| compound | system | theory | remark | result |
|---|---|---|---|---|
| parallel-plate capacitor of wurtzite-type Al0.67Sc0.33N(0001) with both Pt(111) plates grounded | 8 cation planes thick, ordered alloy with zigzag chains of the rarer cation, fcc Pt strained to fit the film, abrupt single-domain model, with Al in place of all the outermost cations at its top interface, polarized away from the top interface | PBEsol on r²SCAN+rVV10 geometries | not checked against measurements | out-of-plane electric field in the film (negative if it opposes the polarization) 1.2 MV/cm |
| tetragonal-phase (P4mm) PbTiO3(001) with SrO-terminated SrRuO3(001) top and bottom contacts shorted together | 17 cation planes thick, ending in TiO2, cubic perovskite SrRuO3 strained to fit the film, abrupt single-domain model, with Al in place of all the outermost cations at its top interface, polarized toward the top interface | r²SCAN+rVV10 | not checked against measurements; carriers spilled into the film in r2SCAN+rVV10, so barriers and fields reflect a pinned band edge, not the interface | out-of-plane electric field in the film (negative if it opposes the polarization) -3.0 MV/cm |
| shorted FeCAP made of (001)-oriented Pca21 Hf0.5Zr0.5O2 and Mo(111) electrodes | single-domain cation-ordered film of 8 cation layers, sharp interfaces, bcc Mo electrodes strained to the film lattice, P relative to cubic fluorite | RPBE on r²SCAN+rVV10 geometries | not checked against measurements; the electrode is strained by up to 6.3%; an electrode reconstructed | out-of-plane electric field in the film (negative if it opposes the polarization) 4.2 MV/cm |
| shorted FeCAP made of (111)-oriented Pca21 Hf0.5Zr0.5O2 and Ru(0001) electrodes | 6 cation planes thick, ordered alloy, hcp Ru strained to fit the film, abrupt single-domain model, polarization counted from cubic fluorite, with 1 O added for each outermost cation at its top interface, polarized toward the top interface | RPBE on r²SCAN+rVV10 geometries | not checked against measurements | out-of-plane electric field in the film (negative if it opposes the polarization) 4.7 MV/cm |
| a shorted capacitor of wurtzite Al0.67Sc0.33N (0001) between Ti-ended TiN(111) electrodes | 16 cation planes thick, ordered alloy with zigzag chains of the rarer cation, rock-salt TiN strained to fit the film, abrupt single-domain model | r²SCAN+rVV10 | not checked against measurements; the electrode is strained by up to 5.6% | out-of-plane electric field in the film (negative if it opposes the polarization) 3.0 MV/cm |
| a shorted capacitor of polar (Pca21) Hf0.5Zr0.5O2 (001) between Ti-ended TiN(111) electrodes | 8 cation planes thick, ordered alloy, rock-salt TiN strained to fit the film, abrupt single-domain model, polarization counted from cubic fluorite, with 1 O removed for each outermost cation at its top interface, polarized toward the top interface | PBEsol on r²SCAN+rVV10 geometries | not checked against measurements; a band edge is near the Fermi level in r2SCAN+rVV10, so carriers may spill into the film | out-of-plane electric field in the film (negative if it opposes the polarization) -2.9 MV/cm |
| Pca2_1 Hf0.5Zr0.5O2(111) ferroelectric capacitor with Ir(111) electrodes under short-circuit boundary conditions | 6 cation layers thick, ordered alloy, fcc Ir strained to match the film, abrupt interfaces, single domain, polarization relative to cubic fluorite | r²SCAN+rVV10 | not checked against measurements | out-of-plane electric field in the film (negative if it opposes the polarization) 1.0 MV/cm |
| shorted FeCAP made of (001)-oriented Pca21 ZrO2 and (100)-oriented, oxygen-terminated RuO2 electrodes | 8 cation planes thick, rutile RuO2 strained to fit the film, abrupt single-domain model, polarization counted from cubic fluorite, polarity named as it started | TASK on r²SCAN+rVV10 geometries | not checked against measurements; the film's middle turned into the tetragonal phase; an electrode reconstructed; sensitive to spin | out-of-plane electric field in the film (negative if it opposes the polarization) 0.3 MV/cm |
| shorted FeCAP made of (001)-oriented Pca21 Hf0.5Zr0.5O2 and (0001)-oriented, nitrogen-terminated WN electrodes | single-domain ordered-alloy film of 8 cation layers, abrupt interfaces, NiAs-type WN coherently strained to the film, cubic fluorite as the polarization reference | self-consistent HSE06 on r²SCAN+rVV10 geometries | not checked against measurements; the electrode is strained by up to 7.2%; the relaxation didn't fully converge; an electrode reconstructed; a hybrid is unreliable in the metal | out-of-plane electric field in the film (negative if it opposes the polarization) 9.9 MV/cm |
| a shorted capacitor of polar (Pca21) ZrO2 (111) between V-ended VN(111) electrodes | 6 cation planes thick, rock-salt VN strained to fit the film, abrupt single-domain model, polarization counted from cubic fluorite | RPBE on r²SCAN+rVV10 geometries | not checked against measurements; the electrode is strained by up to 6.5%; an electrode reconstructed; the film became distorted at an interface | out-of-plane electric field in the film (negative if it opposes the polarization) 1.9 MV/cm |
| T-phase (P4mm) PbTiO3 (001) layer between two grounded Pt (001) contacts | 16 cation planes thick, ending in TiO2 below and PbO above, fcc Pt strained to fit the film, abrupt single-domain model, polarized away from the top interface | r²SCAN+rVV10 | not checked against measurements; a band edge is near the Fermi level in r2SCAN+rVV10, so carriers may spill into the film | out-of-plane electric field in the film (negative if it opposes the polarization) -3.6 MV/cm |
| short-circuited NbN(111)/wz-Al0.67Sc0.33N(0001)/NbN(111) heterostructure with each electrode terminated by its N plane | 8-cation-plane alloy slab with ordered zigzag chains of the minor cation, NbN in the NaCl structure epitaxially strained to the slab, atomically abrupt contacts, no domain walls | r²SCAN+rVV10 | not checked against measurements; the electrode is strained by up to 5.0%; an electrode reconstructed | out-of-plane electric field in the film (negative if it opposes the polarization) -0.6 MV/cm |
| PbTiO3(001) thin-film capacitor (polar tetragonal P4mm phase) with VN(001) electrodes at zero bias (short circuit) | 17 cation planes thick, ending in PbO, rock-salt VN strained to fit the film, abrupt single-domain model | RPBE on r²SCAN+rVV10 geometries | not checked against measurements; the electrode is strained by up to 5.3%; carriers spilled into the film in r2SCAN+rVV10, so barriers and fields reflect a pinned band edge, not the interface | out-of-plane electric field in the film (negative if it opposes the polarization) 0.2 MV/cm |
| parallel-plate capacitor of wurtzite-type Al0.67Sc0.33N(0001) with both Au(111) plates grounded | thickness 8 cation planes, cation-ordered alloy (zigzag chains of the less abundant cation), fcc-Au strained in plane to the ferroelectric, atomically sharp interfaces, monodomain | PBEsol on r²SCAN+rVV10 geometries | not checked against measurements; an electrode reconstructed | out-of-plane electric field in the film (negative if it opposes the polarization) -3.6 MV/cm |
| (0001)-oriented WZ Al0.67Sc0.33N between two shorted SrRuO3(001) electrodes terminated by RuO2 planes | 8 cation planes thick, ordered alloy with zigzag chains of the rarer cation, cubic perovskite SrRuO3 strained to fit the film, single domain | LDA on r²SCAN+rVV10 geometries | not checked against measurements; the electrode is strained by up to 6.2%; an electrode reconstructed; an interface reacted; a band edge is near the Fermi level in r2SCAN+rVV10, so carriers may spill into the film | out-of-plane electric field in the film (negative if it opposes the polarization) -7.0 MV/cm |
| shorted Hf0.5Zr0.5O2 FeCAP (Pca21 phase, (001) orientation) with TaN(110) on both sides | abrupt monodomain MFM stack, ordered alloy of 8 cation layers, rs-TaN strained to the ferroelectric's lattice, P with respect to cubic fluorite | LDA on r²SCAN+rVV10 geometries | not checked against measurements | out-of-plane electric field in the film (negative if it opposes the polarization) -3.5 MV/cm |
| a shorted capacitor of tetragonal (P42/nmc) HfO2 (100) between Si-ended CoSi2(001) electrodes | 8 cation planes thick, clamped to the polar phase's lattice, pseudocubic indices, fourfold axis in the plane along the polar phase's long axis, fluorite-type CoSi2 strained to fit the film, abrupt single-domain model | r²SCAN+rVV10 | not checked against measurements; the electrode is strained by up to 5.6%; the film's middle turned polar | out-of-plane electric field in the film (magnitude) 0.0 MV/cm |
| a shorted capacitor of wurtzite AlN (0001) between Ta(111) electrodes | 8 cation planes thick, bcc Ta strained to fit the film, abrupt single-domain model | TASK on r²SCAN+rVV10 geometries | not checked against measurements; an electrode reconstructed | out-of-plane electric field in the film (negative if it opposes the polarization) 0.9 MV/cm |
| short-circuited NbN(111)/wz-Zn0.67Mg0.33O(0001)/NbN(111) heterostructure with each electrode terminated by its N plane | 8-cation-plane alloy slab with ordered zigzag chains of the minor cation, NbN in the NaCl structure epitaxially strained to the slab, atomically abrupt contacts, no domain walls | r²SCAN+rVV10 | not checked against measurements; an electrode reconstructed; a band edge is near the Fermi level in r2SCAN+rVV10, so carriers may spill into the film | out-of-plane electric field in the film (negative if it opposes the polarization) 1.2 MV/cm |
| Ru(0001)/w-AlN(0001)/Ru(0001) junction in short circuit | 8 cation planes thick, hcp Ru strained to fit the film, abrupt single-domain model | LDA on r²SCAN+rVV10 geometries | not checked against measurements; sensitive to the k-mesh | out-of-plane electric field in the film (negative if it opposes the polarization) 1.0 MV/cm |
| (001)-oriented ferroelectric PbTiO3 film (P4mm) sandwiched between short-circuited rhodium-terminated RhAl(001) electrodes | 16 cation planes thick, ending in TiO2 below and PbO above, CsCl-type RhAl strained to fit the film, abrupt single-domain model, polarized away from the top interface | r²SCAN+rVV10 | not checked against measurements; the electrode is strained by up to 7.8%; carriers spilled into the film in r2SCAN+rVV10, so barriers and fields reflect a pinned band edge, not the interface | out-of-plane electric field in the film (negative if it opposes the polarization) -3.8 MV/cm |
| shorted FeCAP made of (001)-oriented Pca21 Hf0.5Zr0.5O2 and W(110) electrodes | 8 cation planes thick, ordered alloy, bcc W strained to fit the film, abrupt single-domain model, polarization counted from cubic fluorite, with Ta in place of all the outermost cations and 1/2 O added for each outermost cation at its top interface, polarized toward the top interface | r²SCAN+rVV10 | not checked against measurements | out-of-plane electric field in the film (negative if it opposes the polarization) -1.9 MV/cm |
| shorted HfO2 FeCAP (Pca21 phase, (001) orientation) with RhAl(110) on both sides | single-domain film of 8 cation layers, sharp interfaces, RhAl (CsCl structure) strained to the film lattice, P relative to cubic fluorite | RPBE on r²SCAN+rVV10 geometries | not checked against measurements | out-of-plane electric field in the film (negative if it opposes the polarization) 2.0 MV/cm |
| (001)-oriented ferroelectric BaTiO3 film (P4mm) sandwiched between short-circuited iridium-terminated IrAl(001) electrodes | 16 cation planes thick, ending in TiO2 below and BaO above, CsCl-type IrAl strained to fit the film, abrupt single-domain model, polarized away from the top interface | TASK on r²SCAN+rVV10 geometries | not checked against measurements; the electrode is strained by up to 6.2%; carriers spilled into the film in r2SCAN+rVV10, so barriers and fields reflect a pinned band edge, not the interface | out-of-plane electric field in the film (negative if it opposes the polarization) 0.4 MV/cm |
| parallel-plate capacitor of wurtzite-type GaN(0001) with both Al(111) plates grounded | 8 cation planes thick, fcc Al strained to fit the film, single domain | r²SCAN+rVV10 | not checked against measurements; an electrode reconstructed; an interface reacted; sensitive to the k-mesh | out-of-plane electric field in the film (negative if it opposes the polarization) 1.0 MV/cm |
| a shorted capacitor of polar (Pca21) HfO2 (001) between Mo-ended MoN(0001) electrodes | 8 cation planes thick, NiAs-type MoN strained to fit the film, abrupt single-domain model, polarization counted from cubic fluorite | PBEsol on r²SCAN+rVV10 geometries | not checked against measurements; the electrode is strained by up to 5.7% | out-of-plane electric field in the film (negative if it opposes the polarization) 2.4 MV/cm |
| tetragonal-phase (P4mm) BaTiO3(001) with SrO-terminated SrRuO3(001) top and bottom contacts shorted together | TiO2-terminated film of 17 cation planes under -1% biaxial strain, cubic perovskite SrRuO3 electrodes coherently strained to the film, sharp interfaces, monodomain | RPBE on r²SCAN+rVV10 geometries | not checked against measurements; sensitive to spin; a band edge is near the Fermi level in r2SCAN+rVV10, so carriers may spill into the film | out-of-plane electric field in the film (negative if it opposes the polarization) -2.8 MV/cm |
| T-phase (P4mm) PbTiO3 (001) layer between two grounded Rh (001) contacts | 17 cation planes thick, ending in TiO2, fcc Rh strained to fit the film, abrupt single-domain model | TASK on r²SCAN+rVV10 geometries | not checked against measurements; carriers spilled into the film in r2SCAN+rVV10, so barriers and fields reflect a pinned band edge, not the interface | out-of-plane electric field in the film (negative if it opposes the polarization) -3.7 MV/cm |
| a shorted capacitor of tetragonal (P4mm) PbTiO3 (001) between Co-ended CoAl(001) electrodes | 17 cation planes thick, ending in PbO, CsCl-type CoAl strained to fit the film, abrupt single-domain model | PBEsol on r²SCAN+rVV10 geometries | not checked against measurements; sensitive to spin; carriers spilled into the film in r2SCAN+rVV10, so barriers and fields reflect a pinned band edge, not the interface | out-of-plane electric field in the film (negative if it opposes the polarization) -2.2 MV/cm |
| parallel-plate capacitor of wurtzite-type Al0.75Y0.25N(0001) with both Cu(111) plates grounded | thickness 8 cation planes, cation-ordered alloy (zigzag chains of the less abundant cation), fcc-Cu strained in plane to the ferroelectric, atomically sharp interfaces, monodomain | RPBE on r²SCAN+rVV10 geometries | not checked against measurements | out-of-plane electric field in the film (negative if it opposes the polarization) 0.6 MV/cm |
| (0001)-oriented WZ Al0.67Sc0.33N between two shorted SrMoO3(001) electrodes terminated by SrO planes | 8 cation planes thick, ordered alloy with zigzag chains of the rarer cation, cubic perovskite SrMoO3 strained to fit the film, abrupt single-domain model | RPBE on r²SCAN+rVV10 geometries | not checked against measurements; an electrode reconstructed; sensitive to spin; carriers spilled into the film in r2SCAN+rVV10, so barriers and fields reflect a pinned band edge, not the interface | out-of-plane electric field in the film (negative if it opposes the polarization) -14.7 MV/cm |
| T-phase (P4mm) KNbO3 (001) layer between two grounded Al (001) contacts | 17 cation planes thick, ending in NbO2, fcc Al strained to fit the film, abrupt single-domain model | PBEsol on r²SCAN+rVV10 geometries | not checked against measurements; sensitive to the k-mesh; carriers spilled into the film in r2SCAN+rVV10, so barriers and fields reflect a pinned band edge, not the interface | out-of-plane electric field in the film (negative if it opposes the polarization) 0.1 MV/cm |